Computed values

* the first transition state in the aqueous cleavage of the Si-N bond of Si(NH2)F2-NH2 (a cluster model of silicon nitride) by HF with H3O⁺, 3 further explicit waters, etchant at 1 mol/L, its parts already together, associative path; at this point: Si-F forms and H transfer: ωB97M-V/SMD//B3LYP-D4 Si-N Wiberg bond order (bond to the leaving group) 0.93, IAO net charge q(Si) of the central atom 1.98 e, leaving-nitrogen IAO charge -1.05 e, forming-bond Si–F Wiberg index 0.13